First-principles data

DFT (LDA) gives a neutral vacant O site (4-fold site) in potassium metaborate (space group R$\bar{3}$c, rhombohedral) (48-atom simulation cell) a calculated widest gap near the Fermi level of 3.050 eV and a calculated gap between filled and empty levels of 3.050 eV.
DFT (r2SCAN) gives barium copper silicide (BaCuSi) (space group P2$_{1}$3, cubic) a density of states within about 0.4 eV of the Fermi level of 0.536 states/eV per atom.
hybrid DFT (HSE06) predicts that the Sr-Pt-Zn compound Sr$_{3}$Pt$_{4}$Zn$_{4}$ (space group I$\bar{4}$3m, cubic) has a formation energy of -0.69 eV per atom.
DFT-PBEsol gives Se replacing F in RbH$_{2}$OF (space group Pnma, orthorhombic) (1 of 8 replaced) a substitution energy of 5.48 eV.
optB88-vdW predicts that the Sr-Mg-In compound Sr$_{2}$Mg$_{5}$In$_{3}$ (space group P$\bar{4}$m2, tetragonal) (remark: doubtful) has a density of states within about 0.4 eV of the Fermi level of 0.495 states/eV per atom.
DFT-PBEsol gives Te replacing Br in CsGeBiBr$_{6}$ (space group P312, trigonal) (1 of 18 replaced) a net spin moment of the cell of 1 μB and a largest spin moment on one atom of 0.403 μB.
DFT (r2SCAN) gives the Sr-Mg-Rh compound SrMgRh$_{4}$ (space group F$\bar{4}$3m, cubic) a formation energy of -0.21 eV per atom.
DFT (r2SCAN) predicts that the (100) surface of Pd7Cu5 (space group C2/m) (3.6 Å film) (remark: doubtful) has a density of states within about 0.2 eV of the Fermi level of 1.158 states/eV per atom.
r2SCAN+SOC predicts that a (1 0 0)-oriented surface of ErIr2Si2 (space group I4/mmm) (t_film = 4.0 Å) has a work function of 4.48 eV.
r2SCAN+SOC gives neutral N at an interstitial site in Sc$_{6}$SbAs$_{3}$S$_{2}$ (space group P$\bar{1}$, triclinic) (pure-element reservoirs, 36-atom supercell) (remark: doubtful: it includes the strain energy of another functional's geometry) a formation energy of 0.62 eV.
SCAN+rVV10 predicts that neutral H at an interstitial site in ordered Ba$_{0.5}$Sr$_{0.5}$Mg$_{2}$ (space group F$\bar{4}$3m, cubic) (pure-element reservoirs, 24-atom supercell) (remark: doubtful: it includes the strain energy of another functional's geometry) has a formation energy of -0.46 eV.
DD-r2SCANH gives Sr2HfZrO6 (space group P4/m) an onset of strong absorption (10 per μm) of 6.734 eV, a reflectance at 589 nm of 10.86 %, a refractive index at 589 nm of 1.983, an extinction coefficient at 589 nm of 0.000, a refractive index at 193 nm of 2.502 and an extinction coefficient at 193 nm of 0.043.
hybrid DFT (HSE06) gives tantalum niobium carbide (Ta$_{2}$Nb$_{2}$C$_{3}$) (space group R$\bar{3}$m, rhombohedral) a density of states within about 0.2 eV of the Fermi level of 0.170 states/eV per atom.
DFT-PBEsol gives the (100) surface plane of Pt-Au-Zn compound Pt$_{2}$AuZn$_{6}$ (space group C2/m, monoclinic) (d$_{slab}$ = 8.1 Å) a surface energy of 1.56 J/m².
hybrid DFT (HSE06) predicts that the (100) surface plane of Mn-Co-Ga compound MnCo$_{5}$Ga$_{2}$ (space group I4/mmm, tetragonal) (d$_{slab}$ = 10.0 Å) has a net magnetic moment of 1.53 μB per atom.
DFT-PBEsol predicts that Hf replacing Ca in Ca-Ag-Sn compound CaAg$_{2}$Sn (space group Pmmn, orthorhombic) (1 of 8 replaced) has a lattice constant a of 4.902 Å, a lattice constant b of 6.643 Å, a lattice constant c of 5.073 Å, a mean distance from the doped site to its 12 nearest neighbours of 3.024 Å and a change in volume per atom of -2.292 %.